Computed values

| Compound | Symmetry | System | Theory | Remark | Result |
|---|---|---|---|---|---|
| Ba-doped SrTiO$_3$ perovskite (1 Ba replacing Sr per 4 f.u.) | - | (001) film at -3% biaxial strain, space group Cmm2, pseudocubic axes a ≤ b | DFT-LDA | not checked against measurements; for one orientation of the dopants; omits the quantum motion that keeps real SrTiO3 non-polar; includes local shifts around the defects | mean polar displacement of Ti along a 0.000 Å; mean polar displacement of Ti along b 0.000 Å; mean polar displacement of Ti along c 0.150 Å |
| cubic rhodium (Rh) | Fm-3m | point defect Ga$_{\mathrm{Rh}}$ | r2SCAN + defect scattering theory | - | residual resistivity in the dilute limit 3.17 μΩ cm per at.% |
| monoclinic IGZO (InGaZnO$_4$) | P2/m | V$_{\mathrm{Zn}}$-H$_{\mathrm{i}}$, Ga and Zn ordered in rows, charge 0, spin 1/2, about C1 symmetry, nucleus: In with 6 O at 2.14 to 2.24 Å, 3.08 Å from the atom with the most spin | r2SCAN on HSE06 geometries | this charge is never the stable one; the isotropic part lacks core polarization | isotropic ¹¹⁵In hyperfine coupling a -17.9 MHz; axial ¹¹⁵In hyperfine coupling b (A∥ = a + 2b) -0.69 MHz |
| gaseous TaMe5⁻ | - | doublet, anion of: pentamethyltantalum | ωB97X-D3(BJ) | - | zero-point energy 4.667 eV |
| a shorted capacitor of polar (Pca21) Hf0.5Zr0.5O2 (001) between W(110) electrodes | - | 8 cation planes thick, ordered alloy, bcc W strained to fit the film, abrupt single-domain model, polarization counted from cubic fluorite, with 1/2 O added for each outermost cation at its top interface, polarized away from the top interface | RPBE on r2SCAN+rVV10 geometries | the same calculation in HSE06 missed its lab check | electron barrier (interface that the polarization points away from) 1.49 eV; electron barrier (interface that the polarization points toward) 1.68 eV; hole barrier (interface that the polarization points away from) 2.66 eV; hole barrier (interface that the polarization points toward) 2.47 eV |
| SiCl$_4$ on α-cristobalite SiO$_2$(101) with 4.9 Si-CH$_3$/nm² | - | associative (non-dissociative) adsorption at 0.61 nm⁻² | ωB97M-V//r2SCAN+rVV10 | not checked against measurements | adsorption energy (negative if bound) -0.35 eV |
| C | Fd-3m | 30° Shockley partial, Burgers vector 1/6⟨112⟩, line along ⟨110⟩, glide plane (111), core structure: shuffle set, without the glide set's core column, dipole array with cores 12 Å apart | r2SCAN meta-GGA | the same calculation in HSE06 missed its lab check | highest filled level above the bulk valence band (with a bulk gap of 4.38 eV) 0.46 eV; lowest empty level above the bulk valence band (with a bulk gap of 4.38 eV) 2.23 eV |
| Ir(111) surface with a 1/4 ML (2×2) oxygen overlayer in fcc hollow sites | - | C atom (bonded to F and 2 C, and to Ir of the surface; one of 2 alike) of intact adsorbed hexafluorobutadiene, at a coverage of 0.98/nm² | r2SCAN ΔSCF on r2SCAN+rVV10 geometries | not checked against measurements; at best metastable, as a reacted form is lower; a bond of the surface opens | core-level C 1s binding-energy shift (relative to C bonded to 2 C and F in gaseous C4F6, after adding the adsorbate-free surface's work function) -2.22 eV; initial-state part of the C 1s shift (relative to C bonded to 2 C and F in gaseous C4F6, after adding the adsorbate-free surface's work function) 0.94 eV; final-state (screening) part of the C 1s shift (relative to C bonded to 2 C and F in gaseous C4F6, after adding the adsorbate-free surface's work function) -3.16 eV |